At the PBE level, CoNiGeSi (#99) (remark: doubtful) shows a density of states within about 0.2 eV of the Fermi level of 0.470 states/eV per atom.
According to PBE, a 2D sheet of ZrMoS4 (#59) (2 layers) has a density of states within about 0.2 eV of the Fermi level of 0.597 states/eV per atom.
According to r2SCAN+SOC, ThAg2 (#191) (remark: doubtful) has a density of states within about 0.2 eV of the Fermi level of 0.491 states/eV per atom.
According to r2SCAN, the (100) surface of WMoSi4 (Cmmm) (9.1 Å film) has a density of states within about 0.2 eV of the Fermi level of 0.426 states/eV per atom.
According to WC, the (100) face of manganese phosphide (MnP) (#62) (5.1 Å film) has a density of states within about 0.2 eV of the Fermi level of 0.738 states/eV per atom, a spin polarisation near the Fermi level of -13.58 % and a largest spin moment on one atom of 2.180 μB.
According to LDA, the (11-20) face of ZrTi2 (#187) (9.4 Å film) has a density of states within about 0.2 eV of the Fermi level of 1.623 states/eV per atom.
According to PBEsol, the (100) face of ThFe2CSi (#63) (5.8 Å film) has a density of states within about 0.2 eV of the Fermi level of 1.044 states/eV per atom, a spin polarisation near the Fermi level of -29.94 % and a largest spin moment on one atom of 0.833 μB.
According to PBE+D3(BJ), a 2D sheet of ZrSnSe4 (#10) (1 layer) has a density of states within about 0.2 eV of the Fermi level of 0.204 states/eV per atom.